{"compound": "monoclinic HfO2", "space_group": "P21/c", "system": "interstitial Mo, charge +1, spin 1/2, about C1 symmetry, nucleus: Hf with 7 O at 2.10 to 2.26 Å, 2.85 Å from the atom with the most spin", "method": "PBEsol on HSE06 geometries", "remark": "hardly checked against measurements for such a metal; the isotropic part lacks core polarization", "isotropic ¹⁷⁷Hf hyperfine coupling a [MHz]": -3.94, "axial ¹⁷⁷Hf hyperfine coupling b (A∥ = a + 2b) [MHz]": 0.27}
{"compound": "HfZrO4", "space_group": "Pc", "system": "vacancy of O, polar orthorhombic phase, Hf and Zr in alternate (001) planes, charge -1, spin 1/2, on the O site with 2 Hf and 2 Zr at a mean 2.19 Å, about C1 symmetry, nucleus: Hf with 7 O at 2.04 to 2.23 Å, 3.93 Å from the atom with the most spin", "method": "DD-PBE0 on HSE06 geometries", "remark": "hardly checked against measurements for such a metal; the isotropic part lacks core polarization", "isotropic ¹⁷⁷Hf hyperfine coupling a [MHz]": 7.76, "axial ¹⁷⁷Hf hyperfine coupling b (A∥ = a + 2b) [MHz]": 0.37}
{"compound": "tetragonal Hf1 O4 Si1", "space_group": "I41/amd, No. 141", "system": "vacant hafnium site (VHf), charge +2, spin 1, about C2 symmetry, nucleus: Hf with 8 O at 2.11 to 2.29 Å, 4.23 Å from the atom with the most spin, mean of 2 alike", "method": "PBEsol on HSE06 geometries", "remark": "the state is in doubt; the isotropic part lacks core polarization", "isotropic ¹⁷⁷Hf hyperfine coupling a [MHz]": -0.79, "axial ¹⁷⁷Hf hyperfine coupling b (A∥ = a + 2b) [MHz]": 0.09}
{"compound": "β-Si3N4", "system": "silicon-site hafnium (HfSi), charge -1, spin 1/2, about Cs symmetry, nucleus: Hf with 5 N at 2.00 to 2.72 Å, part of the defect and with the most spin", "method": "DD-PBE0 on HSE06 geometries", "remark": "hardly checked against measurements for such a metal; the orbital term is left out, and may be large; the isotropic part lacks core polarization", "isotropic ¹⁷⁷Hf hyperfine coupling a [MHz]": 35.2, "axial ¹⁷⁷Hf hyperfine coupling b (A∥ = a + 2b) [MHz]": 15.1}